We ran PET-OMat-S (machine-learned potential) on neutral V_Sr in SrY₂Al₉ (R-3m) (48-atom cell, μ_i = μ_i(pure element)) and found that its formation energy is 1.89 eV.
We ran PBEsol on a neutral Zr-on-Ti antisite in a sheet of ZrTi3Se8 (36-atom cell, from the pure elements) and found that its formation energy is -0.53 eV.
We ran HSE06 on neutral V_Si in Co₆BSi₂ (P-62m) (27-atom cell, μ_i = μ_i(pure element)) (remark: doubtful: it includes the strain energy of another functional's geometry) and found that its formation energy is 0.25 eV.
We ran r²SCAN on neutral S_Se (site 2 of 3) in TaW₃S₂Se₆ (P-6m2) (48-atom cell, μ_i = μ_i(pure element)) (remark: doubtful: it includes the strain energy of another functional's geometry) and found that its formation energy is -0.47 eV.
When neutral Oᵢ in H₄CoO₂Br₂ (C2/m) (27-atom cell, μ_i = μ_i(pure element)) is calculated with PBEsol, the formation energy is 0.48 eV.
When a neutral Se vacancy (site 1 of 6) in SnGeSSe3 (P3m1) (36-atom cell, from the pure elements) is calculated with r2SCAN+D3(BJ), the formation energy is 1.57 eV.
We ran HSE06 on neutral Hᵢ in Ag₂SnSb (P2₁/m) (32-atom cell, μ_i = μ_i(pure element)) (remark: doubtful: it includes the strain energy of another functional's geometry) and found that its formation energy is 0.82 eV.
When neutral V_Ni (next to 4 Al, 4 Cu and 6 Ni) in Ni₃CuAl₂ (P4/mmm) (24-atom cell, μ_i = μ_i(pure element)) is calculated with PET-OMat-S (machine-learned potential), the formation energy is 1.06 eV.
When a neutral S vacancy (site 2 of 2) in Zn3SSeTe (Pm) (24-atom cell, from the pure elements) is calculated with PBEsol, the formation energy is 3.63 eV.
We ran HSE06+D3(BJ) on neutral S_Se (site 5 of 5) in Ga₇AlSe₅S₃ (P3m1) (48-atom cell, μ_i = μ_i(pure element)) (remark: doubtful: it includes the strain energy of another functional's geometry) and found that its formation energy is -0.34 eV.
When a neutral O vacancy (site 5 of 10) in hilgardite-1A (Ca2H2B5O10Cl) (P1) (40-atom cell, from the pure elements) is calculated with PBEsol, the formation energy is 6.04 eV.
When neutral v_V in VPd₂Zn (P4/mmm) (32-atom cell, μ_i = μ_i(pure element)) is calculated with PET-OMAD-S (machine-learned potential), the formation energy is 1.86 eV.
We ran PBEsol on neutral Fe_Co in FeCoSb₄ (P2/m) (24-atom cell, μ_i = μ_i(pure element)) and found that its formation energy is 0.42 eV.
We ran r²SCAN on neutral Ta_Ti in Sr₃TaTi₂O₉ (P-3m1) (45-atom cell, μ_i = μ_i(pure element)) and found that its formation energy is 1.61 eV.
When neutral Br_I in PbCdBr₂I₂ (C2/m) (36-atom cell, μ_i = μ_i(pure element)) is calculated with rVV10, the formation energy is -0.28 eV.
When neutral V_In (4-fold site) in In₂CuAu₃Sn₃ (P3m1) (36-atom cell, μ_i = μ_i(pure element)) is calculated with PET-OMat-S (machine-learned potential), the formation energy is 0.62 eV.
When neutral Sn_Nb (14-fold site) in Nb₄Sn₃ (I4/mmm) (35-atom simulation cell, Nb-rich chemical potentials) is calculated with r2SCAN+SOC (remark: doubtful: it includes the strain energy of another functional's geometry), the formation energy is 2.29 eV.
We ran PBEsol on neutral V_Sc (site 3 of 3) in Sc₅N₄ (R-3m) (36-atom simulation cell, N-rich chemical potentials) and found that its formation energy is 2.42 eV.
We ran r2SCAN-L on a neutral Ge vacancy (site 2 of 7) in SnGe7Si4 (Pm) (24-atom cell, from the pure elements) (remark: doubtful: it includes the strain energy of another functional's geometry) and found that its formation energy is 2.22 eV.
We ran PBEsol on neutral V_Nb (next to 4 C and 2 N) in Ti₂Nb₂CN₃ (P4mm) (32-atom cell, μ_i = μ_i(pure element)) and found that its formation energy is 3.82 eV.
We ran PBEsol on neutral Ga_Bi in SrGaBi (Pnma) (24-atom cell, μ_i = μ_i(pure element)) and found that its formation energy is 1.11 eV.
We ran HSE06 on neutral V_F (11-fold site) in CaF₂ (P-62m) (54-atom simulation cell, Ca-rich chemical potentials) and found that its formation energy is 0.70 eV.
When neutral Bᵢ in AlBN₂ (P-4m2) (32-atom cell, μ_i = μ_i(pure element)) is calculated with LAK (remark: doubtful: it includes the strain energy of another functional's geometry), the formation energy is 7.61 eV.
We ran r²SCAN on a neutral Ge vacancy (site 7 of 7) in Ge7C (Imm2) (32-atom cell, Ge-rich) (remark: doubtful) and found that its formation energy is 1.47 eV.